First-principles data

HSEsol gives AlCdN3Si in P21 (-1.5% biaxial strain in the (100) plane) (remark: without LO-TO splitting) a maximum zone-center phonon frequency (no LO-TO splitting) of 947 cm-1.